First-principles data

When Al3BAs2P2 [Cm] is calculated with GAM, the volume is 19.5 Å³/atom. When Be substituting for Ir (Be_Ir) in Mo-Ir compound MoIr3 [P6_3/mmc] (1 in every 18 substituted) is calculated with r2SCAN, the density of states within about 0.4 eV of the Fermi level is 0.605 states/eV per atom.